Simulation summary

crystal	symmetry	system	method	configuration coordinate displacement ΔQ for the +1/0 transition [amu^½ Å]	peak atomic displacement for the +1/0 charge-state pair [Å]
monoclinic IGZO	P2/m, No. 10	complex of W on the In site and a Zn monovacancy, with an ordered cation distribution, In sublattice site surrounded by 6 O at 2.19 Å on average, net spin moment 0 μB when the charge is +1 and 1 μB when it is 0	DD-r²SCAN	2.43	0.23